Calculated properties

PBEsol predicts that BaAl2ZrO6 (space group R32) has a hole mass (harmonic mean over directions) of 1.028 m_e.
MEAM (force field) predicts that hcp Mg (biaxial ε∥ = -1.2%, (11-20) plane) has a lowest optical phonon at the zone centre (negative if imaginary) of 140.8 cm⁻¹.
PET-OMAD-S+D3(BJ) (machine-learned potential) predicts that rhombohedral WS2 ([1-100]–[0001] shear strain: +3.6%) has a lowest optical phonon at the zone centre (negative if imaginary) of 286.8 cm⁻¹.
PBEsol predicts that CdMnTe2 (space group P4/mmm) (remark: not the ground state) has a magnetic moment of 1.20 μB per atom.
LDA predicts that TcNBr (space group P-6m2) has a volume of 13.4 Å³ per atom.
GFN1-xTB (tight binding) predicts that 3R-NbS2 ([0001]–[11-20] shear strain: +1.5%) has a density of states within about 0.2 eV of the Fermi level of 1.401 states/eV per atom, a mean Fermi velocity of 1.164 10⁵ m/s, an energy relative to the unstrained cell of -0.195 meV/atom and a shear stress of -0.221 GPa.
PBE predicts that HfMo3N4 (space group P2/m) has a shortest distance from Mo to its first shell of neighbours of 2.175 Å and a longest distance from Mo to its first shell of neighbours of 2.220 Å.
PBEsol+U gives a sheet of Cr2I2ClBr3 (+1% in-plane biaxial strain) a largest spin moment on one atom of 3.209 μB.
PBE gives SnGeSi2O8 (space group Imm2) a formation energy of -1.91 eV per atom.
SCAN predicts that Cu2PbO2 (space group C2/c) (biaxial ε∥ = -2.25%, (010) plane) (remark: doubtful) has a hole mass (harmonic mean over directions) of 1.249 m_e.
PBEsol predicts that HfZr2N3 (space group I4/mmm) (biaxial ε∥ = +2%, (100) plane) (remark: doubtful: the k-mesh, or the interpolation on it, may be too coarse) has a density of states within about 0.2 eV of the Fermi level of 0.308 states/eV per atom.
MACE-MPA-0 (machine-learned potential) gives Mo2Ru2CN3 (space group P3m1) (remark: without LO-TO splitting) a highest zone-center phonon of 520 cm⁻¹.
PBEsol predicts that LaLuO3 (space group P3m1) (+2% biaxial strain in the (0001) plane) has an energy relative to the unstrained cell of 8.526 meV/atom and a mean in-plane stress, positive in tension of 4.795 GPa.
LDA predicts that GeSiS2Se2 (space group C2) has a volume of 23.2 Å³ per atom.
PBEsol gives Sr2HfTiO6 (space group Pmm2) (-3% biaxial strain in the (001) plane) a volume of 12.6 Å³ per atom.
r2SCAN+SOC predicts that WCrGe2Si2 (space group Amm2) (biaxial ε∥ = +2%, (001) plane) has a volume of 14.0 Å³ per atom.